BaMg2Sb2 (P-3m1, No. 164), Mössbauer signal from 121Sb nuclei by r²SCAN+rVV10 => isomer shift at Sb nuclei (InSb standard) 1.44 mm/s, quadrupolar coupling constant at the Sb nucleus 0.39 mm/s, EFG tensor eigenvalue Vzz for Sb -0.89 ×10²¹ V/m², η of the EFG at Sb 0.00
KLaPdO3 (C2/m, No. 12) by HSE06 => calculated direct gap Eg^dir 2.56 eV, calculated electronic band gap Eg with SOC included 2.18 eV
C12H6F2N2O2 (P-1, No. 2) by r²SCAN + SOC => hole-band spin splitting 0.00 meV, spin-splitting parameter α of the valence band 0.00 eV Å, magnitude of the conduction-band spin splitting 0.00 meV, k-linear conduction-band spin-splitting coefficient 0.00 eV Å
ZrGa2 (Imma, No. 74) by r²SCAN => interband imaginary permittivity ε″ at 0.5 eV 60, interband imaginary permittivity ε″ at 0.75 eV 45, interband imaginary permittivity ε″ at 1 eV 36, interband imaginary permittivity ε″ at 1.25 eV 31, interband imaginary permittivity ε″ at 1.5 eV 31, interband imaginary permittivity ε″ at 2 eV 24
HfZrTa2Ge2 (I4mm, No. 107) by r²SCAN => formation energy from the elements -0.7 eV per atom
La5RuSn2 (Pbam) by r²SCAN => average interband contribution to Im(ε) in the 800–2500 nm range 26
PtB (I4/mmm, No. 139) by r²SCAN => average interband contribution to Im(ε) in the 800–2500 nm range 9.8
SrBPO5 (P3121) by HSE06 => calculated band gap 7.4 eV
Sr2Cu2Al (C2/c, No. 15) by r²SCAN => EFG tensor eigenvalue Vzz for Sr 3.34 ×10²¹ V/m², η of the EFG at Sr 0.96, Sr NQCC (absolute value) 24.7 MHz, maximum strontium nuclear quadrupole resonance (NQR) frequency 3.78 MHz, EFG tensor eigenvalue Vzz for Cu 4.66 ×10²¹ V/m², η of the EFG at Cu 0.24
CaLa2Zn9 (R-3m, No. 166) by r²SCAN => reflectance (λ = 450 nm) 66 %, reflectance (λ = 550 nm) 65 %, reflectance (λ = 633 nm) 65 %, reflectance (λ = 650 nm) 65 %
CaLa2N (R-3m, No. 166) by r²SCAN+rVV10 => reflectance (λ = 450 nm) 23 %, reflectance (λ = 550 nm) 43 %, reflectance (λ = 633 nm) 54 %, reflectance (λ = 650 nm) 56 %
Ru2Al3 (I4/mmm, No. 139) by r²SCAN (remark: metallic, and in good metals electrons carry most of the heat) => Wiedemann–Franz electronic thermal conductivity at 300 K 87 W/(m K), bulk modulus divided by modulus of rigidity 1.62, longitudinal acoustic velocity 7.16 km/s, speed of sound (transverse waves) 4.17 km/s, Debye sound velocity vD 4.62 km/s, Debye characteristic temperature 578 K, minimal lattice thermal conductivity (k_min) 1.5 W/(m K)